Calculations on a free-standing (010) film of 6 cation layers cut from polar orthorhombic (Pca21) ZrO2 (polar axis c, with 2 × (O added as a peroxide) on each face per 27 Å² cell) with r2SCAN+rVV10 (remark: not checked against measurements; the k-mesh can miss a band edge) yield an ionisation energy (mean of both faces) of 7.95 eV, an electron affinity E_vac − E_C (avg. of both sides) of 4.87 eV and a calculated E_g (counting any surface states) of 3.1 eV.
Calculations on a free-standing (110) film of 5 cation layers cut from polar orthorhombic (Pca21) Hf0.5Zr0.5O2 (polar axis c, Hf and Zr in alternate planes, bare) with one-shot HSE06 on r2SCAN+rVV10 orbitals and geometries (remark: not checked against measurements; the k-mesh can miss a band edge) yield an ionisation energy on the higher-vacuum-level side of 6.55 eV, an ionisation potential referenced to the lower of the two faces' vacuum levels of 6.29 eV, an electron affinity E_ea of the termination with the higher vacuum energy of 1.65 eV, an electron affinity of the surface with the lower vacuum level of 1.39 eV and a calculated E_g (counting any surface states) of 4.9 eV.
With one-shot HSE06 on r2SCAN+rVV10 orbitals and geometries, we obtain for an unsupported 6-cation-layer (001) slab cleaved from ferroelectric o-HfO2 (Pca21) (polar axis c, with 2 × (F⁻ added on the positive face and O replaced by F on the negative face) per 26 Å² cell, faces named by its polarization as cut) (remark: not checked against measurements; the film left that phase as it relaxed, and what it became depends on the search; the k-mesh can miss a band edge) an ionization potential of the positively poled surface of 8.32 eV, an ionization energy of the negative polar surface of 8.32 eV, an electron affinity of the positive polar surface of 2.55 eV, an EA (negative polar face) of 2.55 eV and a calculated E_g (counting any surface states) of 5.8 eV.